DFT results

formula, symmetry, system, functional, remark, result
Ge, -, "defect pair of a Ge vacancy and interstitial O, total spin moment of 0 μB in the 0 charge state and 1 μB in the -1 charge state", HSE06 hybrid DFT, -, (-/0) acceptor level above the valence band 0.33 eV; (-/0) acceptor level below the conduction band 0.46 eV
HfO4Zr, Pc, "defect pair of La on the Hf site and Ta on the Hf site, ordered phase of the alloy, minimum-energy defect configuration at each q", r2SCAN meta-GGA, not checked against measurements, "(-/0) acceptor level above the valence band 4.10 eV; pressure dependence of the (0/-1) level above EV, d(ET − EV)/dP 15 meV/GPa; pressure dependence of the (0/-1) level depth below EC, d(EC − ET)/dP -2 meV/GPa"
AsGa, -, "interstitial Rh, total spin moment of 1 μB in the 0 charge state and 0 μB in the -1 charge state", r2SCAN meta-GGA, this method missed its lab check, (-/0) acceptor level above the valence band 0.71 eV; (-/0) acceptor level below the conduction band 0.25 eV
AlN, -, "defect pair of Ca on the Al site and a N monovacancy, ground-state configuration in each charge state", r2SCAN meta-GGA, not checked against measurements, "(0/+) donor level above the valence band 1.26 eV; pressure dependence of the (+1/0) level above EV, d(ET − EV)/dP -16 meV/GPa; pressure dependence of the (+1/0) level depth below EC, d(EC − ET)/dP 58 meV/GPa"
Re interstitial within a freestanding 2H-WSe2 monolayer, -, -, r2SCAN+rVV10 + SOC, the same atoms are lower as another defect; its charges may be different centres; such values missed their lab check, (-/0) acceptor level above the valence band 1.05 eV; (-/0) acceptor level below the conduction band 0.36 eV; (0/-1) transition level referenced to vacuum -4.04 eV
cubic CeO2, -, "Sc on the Ce site, total spin moment of 2 μB in the +1 charge state and 1 μB in the 0 charge state", HISS, the same atoms are lower as another defect; the host itself traps this carrier about as well; this method missed its lab check, (0/+) donor level above the valence band 1.17 eV; (0/+) donor level below the conduction band 3.10 eV
α-quartz O2Si, P3221, "defect pair of Al on the Si site and interstitial F, ground-state configuration in each charge state", HSE06 hybrid DFT, the pair may not be bound; not checked against measurements, "(2-/-) double acceptor level above the valence band 3.46 eV; pressure dependence of the (-1/-2) level above EV, d(ET − EV)/dP -17 meV/GPa; pressure dependence of the (-1/-2) level depth below EC, d(EC − ET)/dP 122 meV/GPa"
ferroelectric LiNbO3, -, Fe on the Li site, r2SCAN with HSE06 band edges, less sure for a partly filled d or f shell; the host's gap is unsure; this method missed its lab check, (2+/4+) transition level above the valence band 1.53 eV; (2+/4+) transition level below the conduction band 3.50 eV; (+/2+) double donor level above the valence band 3.32 eV; (+/2+) double donor level below the conduction band 1.71 eV
β-Si3N4, P63/m, "interstitial O next to interstitial O, net spin 0 μB at charge -2 and 1 μB at charge -3, in a metastable form at charge -2", DD-r2SCAN, one charge is never the lowest (negative U); the pair isn't bound at some charges, (3-/2-) triple acceptor level above the valence band 3.80 eV; (3-/2-) triple acceptor level below the conduction band 3.15 eV
luzonite AlAs4Ga3, -, "F on the As site, atomically ordered alloy", HSE06 hybrid DFT, a charge may not be stable, (2-/0) transition level above the valence band 1.45 eV; (2-/0) transition level below the conduction band 0.22 eV
orthorhombic MgO2Zn, Pmc21, "C on the O site, ordered alloy, substitution at a 2a site surrounded by 2 magnesium and 2 zinc atoms, on average 1.98 Å away", DD-RSH-CAM, a charge may not be stable; the host's gap may be too wide, (3+/4+) transition level above the valence band 2.96 eV; (3+/4+) transition level below the conduction band 2.77 eV; (2+/3+) triple donor level above the valence band 3.17 eV; (2+/3+) triple donor level below the conduction band 2.56 eV
monoclinic HfO2, P21/c, "defect pair of Mg on the Hf site and Nb on the Hf site, ground-state configuration in each charge state", r2SCAN meta-GGA, the pair may not be bound; its two charges lie on unlike sites or axes; not checked against measurements, "(3-/2-) triple acceptor level above the valence band 4.25 eV; pressure dependence of the (-2/-3) level above EV, d(ET − EV)/dP 30 meV/GPa; pressure dependence of the (-2/-3) level depth below EC, d(EC − ET)/dP -25 meV/GPa"
cubic BAs, F-43m, "Sc on B's site, net spin 1 μB at charge +1 and 0 μB at charge 0", HISS, it has rearranged away from the named sites; this method missed its lab check, (0/+) donor level above the valence band 0.31 eV; (0/+) donor level below the conduction band 1.84 eV
cubic AlGa3P4, P-43m, "interstitial H, atomically ordered alloy", r2SCAN with HSE06 band edges, a lower state may be missing, (-/+) transition level above the valence band 1.29 eV; (-/+) transition level below the conduction band 1.00 eV
4H-SiC, P63mc, "Al on Si's site next to B on C's site, in its lowest form at each charge", r2SCAN meta-GGA, its two charges lie on unlike sites or axes; one charge would lose its carrier to a band; not checked against measurements, "(0/4+) transition level above the valence band -0.33 eV; pressure dependence of the (+4/0) level above EV, d(ET − EV)/dP 11 meV/GPa; pressure dependence of the (+4/0) level depth below EC, d(EC − ET)/dP -9 meV/GPa"
cubic In2O3, -, "Br on the O site, total spin moment of 0 μB in the +3 charge state and 1 μB in the +2 charge state", r2SCAN meta-GGA, one charge would lose its carrier to a band; the host itself traps this carrier about as well; this method missed its lab check, (2+/3+) triple donor level above the valence band -0.56 eV; (2+/3+) triple donor level below the conduction band 2.22 eV
cubic Dy2O3, Ia-3, "Cd on the Dy site, at the 8a Wyckoff position with 6 O nearest neighbours, average distance 2.28 Å", r2SCAN with HSE06 band edges, a charge may not be stable; the host's gap may be too narrow; this method missed its lab check; 4f levels left out, (3-/-) transition level above the valence band 5.35 eV; (3-/-) transition level below the conduction band 0.11 eV
GaP, -, "defect pair of Si on the Ga site and a Ga monovacancy, ground-state configuration in each charge state", HSE06 hybrid DFT, not checked against measurements, "(2-/-) double acceptor level above the valence band 0.87 eV; pressure dependence of the (-1/-2) level above EV, d(ET − EV)/dP -12 meV/GPa; pressure dependence of the (-1/-2) level depth below EC, d(EC − ET)/dP -8 meV/GPa"
single Ti adatom on a free-standing 2H WS2 monolayer with 2% in-plane biaxial compression, -, -, HSE06 hybrid DFT, the same atoms are lower as another defect; such values missed their lab check, (0/+) donor level above the valence band 1.65 eV; (0/+) donor level below the conduction band 0.90 eV; (+1/0) transition level referenced to vacuum -4.38 eV; (-/0) acceptor level above the valence band 2.68 eV; (-/0) acceptor level below the conduction band -0.13 eV; (0/-1) transition level referenced to vacuum -3.35 eV
cubic Al3GaP4, P-43m, "Ir on the Ga site, atomically ordered alloy", HSE06 hybrid DFT, "spin-orbit coupling matters here, and is left out; less sure for a partly filled d or f shell", (0/+) donor level above the valence band 0.92 eV; (0/+) donor level below the conduction band 1.38 eV; (-/0) acceptor level above the valence band 1.39 eV; (-/0) acceptor level below the conduction band 0.92 eV
Ge atom inserted into amorphous Si2N2O, -, "energetically preferred site of each cell, arithmetic mean over cells", r2SCAN+rVV10 on r2SCAN geometries, not checked against measurements; a learned potential made the glass; the guest binds to a flaw of the glass in some cells, (0/2+) transition level above the valence band 1.00 eV
cubic S3SeZn4, P-43m, "B on the S site, atomically ordered alloy", r2SCAN with HSE06 band edges, the host's gap may be too narrow, (-/0) acceptor level above the valence band 1.34 eV; (-/0) acceptor level below the conduction band 1.70 eV; (2-/-) double acceptor level above the valence band 2.43 eV; (2-/-) double acceptor level below the conduction band 0.61 eV
monoclinic As2Se3, C2/m, "Bi on the Se site, at the 4i position with 3 As nearest neighbours at 2.58 Å on average", DD-RSH-CAM, "spin-orbit coupling matters here, and is left out; a charge may not be stable; this method missed its lab check", (+/3+) transition level above the valence band 0.13 eV; (+/3+) transition level below the conduction band 0.81 eV
Fe_Zr defect in a free-standing 1T-ZrSe2 monolayer, -, -, HSE06 hybrid DFT, "a shallow level, mostly set by the cell's size; depends on the cell's size; such values missed their lab check", (-/0) acceptor level above the valence band 0.20 eV; (-/0) acceptor level below the conduction band 1.01 eV; (0/-1) transition level referenced to vacuum -5.98 eV
InP, -, "defect pair of Cd on the In site and a P-on-In antisite, ground-state configuration in each charge state", DD-r2SCAN, -, "(0/+) donor level above the valence band 1.20 eV; pressure dependence of the (+1/0) level above EV, d(ET − EV)/dP 26 meV/GPa; pressure dependence of the (+1/0) level depth below EC, d(EC − ET)/dP 62 meV/GPa"
theta-Al2O3, C2/m, "N on O's site, on the O site with 3 Al neighbours at a mean 1.83 Å, net spin 0 μB at charge +3 and 1 μB at charge +2", HSE06 hybrid DFT, it has rearranged away from the named sites; the same atoms are lower as another defect, (2+/3+) triple donor level above the valence band 0.43 eV; (2+/3+) triple donor level below the conduction band 6.15 eV
h-BN, -, "B-on-N antisite, total spin moment of 1 μB in the +1 charge state and 0 μB in the 0 charge state", HSE06 hybrid DFT, -, (0/+) donor level above the valence band 0.58 eV; (0/+) donor level below the conduction band 4.96 eV
Ge4Se3S, P-1, "P on Ge's site, an ordered alloy, on the 2i site with 1 S + 2 Se neighbours at a mean 2.53 Å", r2SCAN+rVV10 with HSE06 band edges, this method missed its lab check, (-/+) transition level above the valence band 0.85 eV; (-/+) transition level below the conduction band 0.60 eV
monoclinic Al7BN8, Cm, "interstitial Ta, atomically ordered alloy", HSE06 hybrid DFT, "a lower state may be missing; the guest may have taken a host atom's site; spin-orbit coupling matters here, and is left out; less sure for a partly filled d or f shell; an unsure finite-size correction; the host's gap may be too narrow; this method missed its lab check", (3+/5+) transition level above the valence band 0.64 eV; (3+/5+) transition level below the conduction band 4.40 eV
Al2MgO4 spinel, -, Pt on the Mg site, DD-RSH-CAM, "spin-orbit coupling matters here, and is left out; less sure for a partly filled d or f shell; the carriers may be the host's own; a charge may not be stable; the host's gap may be too wide", (3+/4+) transition level above the valence band 0.84 eV; (3+/4+) transition level below the conduction band 8.40 eV
bromellite (BeO), -, Ce on the Be site, HSE06 hybrid DFT, less sure for a partly filled d or f shell; the host's gap may be too narrow; not checked against measurements, (2-/-) double acceptor level above the valence band 8.47 eV; (2-/-) double acceptor level below the conduction band 1.10 eV; (3-/2-) triple acceptor level above the valence band 8.83 eV; (3-/2-) triple acceptor level below the conduction band 0.74 eV
HfSiO4, I41/amd, interstitial Pt, DD-RSH-CAM, "a lower state may be missing; spin-orbit coupling matters here, and is left out; less sure for a partly filled d or f shell; this method missed its lab check", (4-/2-) transition level above the valence band 7.91 eV; (4-/2-) transition level below the conduction band 0.98 eV